| Crystal | System | Theory | Remark | Final-state energy relative to the isolated neutral passivated site and gas-phase HF [eV] |
|---|---|---|---|---|
| threefold-coordinated Si with two O and one Si neighbours and an unpaired dangling bond, near the SiO2/Si(111) interface | 1.4 Å into the amorphous SiO2 from interface 1, total charge 0, reaction: Si-H + HF → Si-F + H2 | RPBE | one path at one site in one model; the products have a lower arrangement; not checked against measurements | -0.46 |